Computed values

At the rev-vdW-DF2 level, Sn<sub>2</sub>Ge<sub>2</sub>SSe<sub>3</sub> (space group Pm) shows a formation energy of -0.39 eV per atom. At the PBE level, InAlP<sub>2</sub> (space group P-4m2) shows a calculated smallest direct gap of 1.571 eV. In the lab, Al0.5In0.5P (alloy, F-43m) shows a smallest direct gap of 2.61 eV (film, 6e+17 carriers per cm³, p-type cladding layer in laser structure, photoreflectance).